Simulation summary

Ru2CrAg2 (space group I4/mmm), under 7.5 GPa pressure / PBEsol / volume per atom 13.9 A^3/atom